MACE-MPA-0 (machine-learned potential) predicts that the neutral tantalum vacancy (site 2 of 3) in Ta3Cr5N4 [P4mm] (pure-element reservoirs, 48-atom supercell) has an energy of formation of 2.75 eV. HSE06 hybrid DFT predicts that a neutral Co vacancy in ScCoP [Pnma] (24-atom cell, from the pure elements) (remark: doubtful: it includes the strain energy of another functional's geometry) has an energy of formation of -2.04 eV. r2SCAN+SOC predicts that a neutral gold-on-gallium antisite defect (5-fold site) in Ba2AuGa3Ge4 [P-4m2] (pure-element reservoirs, 40-atom supercell) (remark: doubtful: it includes the strain energy of another functional's geometry) has an energy of formation of -0.57 eV. r2SCAN meta-GGA gives a neutral Ga vacancy (5-fold site) in BaGa3Al4 [P4/mmm] (32-atom cell, from the pure elements) (remark: doubtful) an energy of formation of 1.64 eV. SG4 predicts that the neutral scandium vacancy (10-fold site) in Sc4Ir2In [R-3m] (pure-element reservoirs, 49-atom supercell) (remark: doubtful: it includes the strain energy of another functional's geometry) has an energy of formation of 2.18 eV. DFT (PBEsol) gives the neutral gold vacancy in Pd6Au2Ag [C2/m] (pure-element reservoirs, 36-atom supercell) an energy of formation of 1.76 eV. rVV10 predicts that a neutral S vacancy (site 3 of 4) in Sn4S4Se3Te [Pm] (24-atom cell, from the pure elements) has an energy of formation of 1.14 eV. r2SCAN meta-GGA gives a neutral aluminum-on-indium antisite defect in ordered In0.25Al0.75As0.25Sb0.75 [Amm2] (pure-element reservoirs, 32-atom supercell) an energy of formation of -0.13 eV. BLYP predicts that a neutral Fe-on-Pt antisite in Fe3Pt [Pm-3n] (32-atom cell, Fe-rich) (remark: doubtful: it includes the strain energy of another functional's geometry) has an energy of formation of -0.27 eV. WC predicts that a neutral aluminum-on-sodium antisite defect in a sheet of NaAlP2Se6 (pure-element reservoirs, 40-atom supercell) (remark: doubtful: it includes the strain energy of another functional's geometry) has an energy of formation of 2.32 eV. r2SCAN+D3(BJ) predicts that a neutral zirconium-on-indium antisite defect in Zr8In2C3N3 [P-3m1] (pure-element reservoirs, 48-atom supercell) has an energy of formation of 1.58 eV. DFT (PBEsol) predicts that a neutral In-on-Sb antisite (site 4 of 4) in In5AlAs2Sb4 [Pmm2] (24-atom cell, from the pure elements) (remark: doubtful) has an energy of formation of 0.04 eV. DFT (PBEsol) predicts that a neutral S vacancy (site 1 of 2) in Mg3S2Se [Cc] (72-atom cell, from the pure elements) has an energy of formation of 4.17 eV. r2SCAN meta-GGA predicts that the neutral tellurium vacancy in ordered Hg0.25Zn0.75Se0.75Te0.25 [P3m1] (pure-element reservoirs, 32-atom supercell) has an energy of formation of 0.23 eV. HSE06+D3(BJ) gives a neutral Te vacancy (site 2 of 3) in Sb3AsTe3 [C2/m] (42-atom cell, from the pure elements) (remark: doubtful: it includes the strain energy of another functional's geometry) an energy of formation of 2.25 eV. HSE06 hybrid DFT gives the neutral cobalt vacancy (site 3 of 3) in TaMoCo5Al [Amm2] (pure-element reservoirs, 32-atom supercell) (remark: doubtful: it includes the strain energy of another functional's geometry) an energy of formation of 0.01 eV.